Calculated properties

reaction Ru(acac)* → Ru* + acac* on Ru(10-15), acac: acetylacetonate by optB88-vdW//rev-vdW-DF2 (remark: this method puts whole depositions too far uphill) → reaction energy relative to isolated adsorbed species, without coadsorbate interactions -0.09 eV
the reaction Al(N(CH3)2)* → Al* + N(CH3)2* on Mo(110) by rev-vdW-DF2 (remark: this method puts whole depositions too far uphill) → reaction energy relative to isolated adsorbed species, without coadsorbate interactions -0.15 eV
clean p(2×2)-reconstructed Si(100) surface with buckled dimers, etch step (*Si)2(*SiBr)SiBr → (*Si)2SiBr2 + *Si (Br moving from its neighbour; once the site has reacted with 1 Br2), 1.18 nm² slab cell by RPBE//r²SCAN+rVV10 (remark: not checked against measurements; other bonds change too) → reaction energy (to the product, at the best site found) 2.44 eV
transfer of the CH3C(O)CC(CH3)O ligand from adsorbed Ir(CH3C(O)CC(CH3)O) to the Ir(211) surface, giving Ir* and CH3C(O)CC(CH3)O* by RPBE//rev-vdW-DF2 (remark: this method puts whole depositions too far uphill) → reaction energy relative to isolated adsorbed species, without coadsorbate interactions -0.65 eV
H-covered Si(001)-2×1, with one P atom just under the site, reaction GeH4(g) + H* → GeH3* + H2(g) (exchange with a surface group; the molecule's Ge atom gives one of its own H atoms to the leaving group, and takes the surface's) at a surface Si atom, in-plane supercell area 2.36 nm² by HSE06-D3(BJ)//r²SCAN+rVV10 (remark: not checked against measurements; its electronic state is in doubt; other bonds change too; the product isn't quite the equation's) → net reaction energy including product desorption, from separated reactants to separated products 0.95 eV, reaction energy from separated reactants to adsorbed products, before desorption 0.90 eV, desorption energy of the volatile product 0.05 eV
B2(a) → 2 B(a) over Rh(111) by RPBE//rev-vdW-DF2 (remark: not checked against measurements) → reaction energy relative to isolated adsorbed species, without coadsorbate interactions 0.02 eV
surface reaction CO2* → CO* + O* on the Si-terminated IrSi(011) surface (axes b < a < c) by RPBE//rev-vdW-DF2 (remark: not checked against measurements) → reaction energy relative to isolated adsorbed species, without coadsorbate interactions 0.39 eV
amorphous SiO2 film surface with an areal OH density of 4.1/nm², reaction O-H* + RuCp2 → O-Ru(C5H5)* + CpH (RuCp2 = bis(cyclopentadienyl)ruthenium) at a full inhibitor layer of bis(dimethylamino)dimethylsilane (bound by SiMe2(NMe2)2 + H* → SiC4H12N* + C2H7N; 2.1 per nm²), in-plane cell area 1.45 nm² by optB88-vdW//r²SCAN+rVV10 (remark: not checked against measurements; one patch of a glass that a learned potential made; the slab has a lower form) → energy change of reaction from isolated reactants to adsorbed products 0.75 eV
CH3CCCCH3* dissociation into CH3CC* and CH3C* on the Al/Ni-terminated NiAl(110) surface by optB88-vdW//rev-vdW-DF2 (remark: not checked against measurements) → reaction energy relative to isolated adsorbed species, without coadsorbate interactions 0.28 eV
CH3NCH2O* → CH3NCHO* + H* on Cu(111) by optB88-vdW//rev-vdW-DF2 (remark: not checked against measurements) → reaction energy relative to isolated adsorbed species, without coadsorbate interactions -0.72 eV
clean W(110), reaction [C2H5O]* + Mo(PhEt)2 → [C2H5O]Mo(PhEt)* + PhEt (Mo(PhEt)2 = bis(ethylbenzene)molybdenum) at a full inhibitor layer of ethanol (bound by EtOH → C2H5O* + ½ H2; 6.7 per nm²), less one molecule per cell,, in-plane cell area 1.48 nm² by r²SCAN+rVV10 (remark: not checked against measurements; the reference layer relaxed to a lower form) → net reaction energy with reactants and products at infinite separation 2.59 eV
reaction CO* → C* + O* on Si-terminated C54-TiSi2(111) by rev-vdW-DF2 (remark: not checked against measurements; the surface itself rearranges) → reaction energy relative to isolated adsorbed species, without coadsorbate interactions -1.02 eV
a-Si3N4 with an areal density of 4.3 per nm² for NH2 and 4.3 per nm² for NH, reaction CF3C2H4SH → C3H4F3S* + H* (by S-H scission, opening one of the surface's Si-N bonds), in-plane cell area 1.16 nm² by optB88-vdW//r²SCAN+rVV10 (remark: not checked against measurements; its edge-sharing tetrahedra may be unusually reactive; one patch of a glass that a learned potential made; the slab has a lower form) → energy change of reaction from isolated reactants to adsorbed products -0.64 eV
the reaction Mo(CH3C(CH2)(CH3)N)* → Mo* + CH3C(CH2)(CH3)N* on Si-terminated tetragonal MoSi2(112) by optB88-vdW//rev-vdW-DF2 (remark: this method puts whole depositions too far uphill; the surface itself rearranges) → reaction energy relative to isolated adsorbed species, without coadsorbate interactions -0.04 eV
amorphous Al2O3 film surface with an areal OH density of 7.2/nm², reaction O-H* + Mo(MeCp)(CO)2(NO) → O-Mo(CO)2(NO)* + MeCpH (Mo(MeCp)(CO)2(NO) = dicarbonyl(methylcyclopentadienyl)(nitrosyl)molybdenum) at a full inhibitor layer of acetic acid (bound by AcOH + OH* → C2H3O2* + H2O; 5.4 per nm²), less one molecule per cell,, in-plane cell area 1.11 nm² by HSE06-D3(BJ)//r²SCAN+rVV10 (remark: not checked against measurements; one patch of a glass that a learned potential made; the reference layer relaxed to a lower form; the slab has a lower form) → energy change of reaction from isolated reactants to adsorbed products 1.50 eV, net reaction energy with reactants and products at infinite separation 2.06 eV
MoCl5(a) + H(a) → MoCl4(a) + HCl(a) step on a β-Mo2N(001) slab with both Mo and N in the terminating layer by RPBE//rev-vdW-DF2 (remark: this method puts whole depositions too far uphill) → reaction energy relative to isolated adsorbed species, without coadsorbate interactions 1.04 eV
the reaction CH3N* → CH2N* + H* on Ni-terminated δ-Ni2Si(100) (axes b < a < c) by RPBE//rev-vdW-DF2 (remark: not checked against measurements) → reaction energy relative to isolated adsorbed species, without coadsorbate interactions 0.28 eV